Calculated properties

Calculations on the Al–Be complex (Al_{Ga}–Be_{i}) in wurtzite GaN (#186) (charge +2) with r²SCAN yield a q_Bader(N) averaged over 2 atoms 1.4 Å from the defect center of -2.01 e, a N Bader charge (one atom, 2.5 Å from the defect center) of -1.83 e, a q_Bader(N) averaged over 2 atoms 2.7 Å from the defect center of -1.84 e, a q_Bader(Ga) averaged over 2 atoms 2.7 Å from the defect center of 1.58 e, a q_Bader(Ga) averaged over 2 atoms 2.8 Å from the defect center of 1.59 e and a N Bader charge (one atom, 3.0 Å from the defect center) of -1.61 e. With r2SCAN on r2SCAN+rVV10 geometries, we obtain for an N atom (in C6H14N; bonded to 2 C, and to Ti of the surface) of the adsorbed product of the step SiH3* → SiH2* + H* (earlier: SiH3(NiPr2) dissociates at its bond to NiPr2) on pristine TiN(100) (coverage 0.86 per nm²) (remark: the product may have lower forms) a Bader charge on N in the ground state of -1.20 e, a Bader charge on N in the core-hole state, including the charge of the hole of -1.17 e and an increase in the adsorbate's Bader electron population with the core hole (an overestimate of the charge transfer) of 0.56. With r2SCAN on r2SCAN+rVV10 geometries, we obtain for an N atom (in a molecule with no bond to the surface; bonded to C and Mo; one of 2 alike) of intact adsorbed Mo(NtBu)2(NMe2)2 on α-cristobalite SiO2(101) with 2.4 OSiMe3 and 2.4 OH per nm² (coverage 0.61 per nm²) (remark: one of several forms of this termination) a Bader charge on N in the ground state of -1.19 e, a Bader charge on N in the core-hole state, including the charge of the hole of -1.11 e, an increase in the adsorbate's Bader electron population with the core hole (an overestimate of the charge transfer) of 0.06 and a spread of the N 1s initial-state shifts across like atoms (highest minus lowest) of 0.20 eV.